Task: estimate the r2SCAN+rVV10 result for cubic CoSi (111) on a monoclinic MnPS3 (001) substrate (remark: this method failed a lab check: work of separation).
Answer: work of separation 1.66 J/m²

Task: estimate the r2SCAN+rVV10 result for orthorhombic MgB4 (001) on a tetragonal Sr2ZnN2 (110) substrate.
Answer: work of separation 1.95 J/m², shortest distance across 1.54 Å and interface dipole 1.67 eV

Task: estimate the r2SCAN+rVV10 result for rhombohedral ZnGeO3 (0001) on a rhombohedral Al2O3 (0001) substrate.
Answer: work of separation 2.73 J/m², shortest distance across 2.09 Å and interface dipole -1.40 eV

Task: estimate the r2SCAN+rVV10 result for bcc V (100) on a rhombohedral AgScO2 (01-12) substrate (remark: this method failed a lab check: work of separation).
Answer: work of separation 2.56 J/m²

Q: What does r2SCAN+rVV10 give for P-4m2 HgCdTe2(001) [zincblende (100)] on P3121 Te(10-10)?
A: The work of separation is 0.280 J/m², the shortest distance across is 3.41 Å and the interface dipole is 0.136 eV.

Task: estimate the r2SCAN+rVV10 result for Fm-3m Na2O(110) on Pnma Ca3AsN(100), fit 2.
Answer: work of separation 1.24 J/m², shortest distance across 2.21 Å and interface dipole -0.101 eV

Task: estimate the r2SCAN+rVV10 result for CsCl-type TbZn (110) on a fcc Cu (110) substrate, lattice match 4.
Answer: work of separation 2.90 J/m², shortest distance across 2.38 Å and contact potential -0.892 eV

Q: What does r2SCAN+rVV10 give for tetragonal Sn (101) on a hexagonal AgCoO2 (0001) substrate (remark: this method failed a lab check: work of separation)?
A: The work of separation is 2.26 J/m².

Q: What does r2SCAN+rVV10 give for α2-Ti3Al (20-21) on an oP10-CrB4 (100) substrate?
A: The work of separation is 6.73 J/m², the shortest distance across is 2.23 Å and the contact potential is -0.273 eV.

Task: estimate the r2SCAN+rVV10 result for hexagonal InGaO3 (0001) on a hexagonal BN (0001) substrate.
Answer: work of separation 0.214 J/m², shortest distance across 2.84 Å and interface dipole -1.36 eV

Q: What does r2SCAN+rVV10 give for Pm-3m CoGa(111) on P63/mmc BN(0001) (remark: this method failed a lab check: work of separation)?
A: The work of separation is 0.587 J/m².

Task: estimate the r2SCAN+rVV10 result for rhombohedral RbLaSe2 (10-11) on a cubic InP (110) substrate.
Answer: work of separation 0.451 J/m², shortest distance across 2.63 Å and interface dipole -1.58 eV

Task: estimate the r2SCAN+rVV10 result for body-centered tetragonal In (110) on a rock-salt PaN (110) substrate.
Answer: work of separation 1.68 J/m², shortest distance across 2.43 Å and contact potential 1.38 eV

Q: What does r2SCAN+rVV10 give for C2/m CoGe(110) on I41md NbAs(103)?
A: The work of separation is 2.65 J/m², the shortest distance across is 2.23 Å and the contact potential is 0.0150 eV.

Task: estimate the r2SCAN+rVV10 result for cubic RhSi (110) on a rhombohedral AlF3 (10-14) substrate (remark: this method failed a lab check: work of separation).
Answer: work of separation 0.453 J/m²

Task: estimate the r2SCAN+rVV10 result for C15 MgCu2 (111) on a rhombohedral Bi2Se3 (0001) substrate (remark: this method failed a lab check: work of separation).
Answer: work of separation 1.32 J/m²

Q: What does r2SCAN+rVV10 give for Im-3m Nb(100) on Fm-3m PbSe(100) (remark: this method failed a lab check: work of separation)?
A: The work of separation is 2.75 J/m².

Task: estimate the r2SCAN+rVV10 result for P-1 HfZrO4(110) [baddeleyite (110)] on P42/mnm TiO2(100).
Answer: work of separation 1.18 J/m², shortest distance across 1.85 Å and interface dipole -1.46 eV

Task: estimate the r2SCAN+rVV10 result for cubic LaAlO3 (110) on an orthorhombic YBO3 (100) substrate.
Answer: work of separation 1.65 J/m², shortest distance across 2.14 Å and interface dipole 1.22 eV

Task: estimate the r2SCAN+rVV10 result for AgMg(110) on ZrC(001) (rock salt structure).
Answer: work of separation 1.72 J/m², work of adhesion (at most twice the metal's surface energy) 1.72 J/m², contact angle 54.3 degrees and spacing 2.47 Å

Task: estimate the r2SCAN+rVV10 result for tetragonal Sr4P2O (101) on a cubic Li2Te (111) substrate.
Answer: work of separation 0.737 J/m², shortest distance across 2.43 Å and interface dipole -0.455 eV

Task: estimate the r2SCAN+rVV10 result for orthorhombic FeP2 (010) on a cubic Rb2PbCl6 (111) substrate.
Answer: work of separation 0.250 J/m², shortest distance across 3.37 Å and interface dipole -0.109 eV

Task: estimate the r2SCAN+rVV10 result for hexagonal Co (10-10) on a cubic CaS (100) substrate (remark: this method failed a lab check: work of separation).
Answer: work of separation 1.56 J/m²

Q: What does r2SCAN+rVV10 give for Pnma BeAl2O4(101) on P63/mmc MoSe2(0001)?
A: The work of separation is 0.426 J/m², the shortest distance across is 2.40 Å and the interface dipole is 0.206 eV.